formula  space group  case  theory  mean radial shift ⟨Δr⟩ of the defect's first neighbours (negative if inward) [Å]  largest displacement of a host atom [Å]
GaAl5N6  No. 156  v(N)⁰ defect (site 1 of 6), 48 atoms per supercell  GGA-PBEsol  -0.012  0.045
trimagnesium diantimonide  No. 164  v(Sb)⁰ defect, 45-atom supercell at -1.5% (0001) epitaxial strain  GGA-PBEsol  -0.070  0.554
Li2TaNbO6  R3  neutral Nb-on-Li antisite (site 2 of 2), 40-atom cell  GGA-PBEsol  -0.008  0.217
In3AlP4  Pmm2  neutral Al vacancy, 32-atom cell  GGA-PBE  -0.036  0.138